{"formula": "pristine RuAl (110) facet", "case": "surface Ru atom (bonded to 6 Al and 4 Ru, and to S of the adsorbate; 0.2 Å above the adsorbate-free surface's top heavy atom) beside intact adsorbed thiophene, coverage 1.00 × 10¹⁴ cm⁻²", "xc": "r2SCAN ΔSCF on r2SCAN+rVV10 geometries", "remark": "its lab check passed, but had no case like this; at best metastable, as a reacted form is lower", "core-level Ru 3d5/2 binding-energy shift (relative to the substrate's own line) [eV]": 0.23, "initial-state part of the Ru 3d5/2 shift (relative to the substrate's own line) [eV]": 0.26, "final-state (screening) part of the Ru 3d5/2 shift (relative to the substrate's own line) [eV]": -0.03}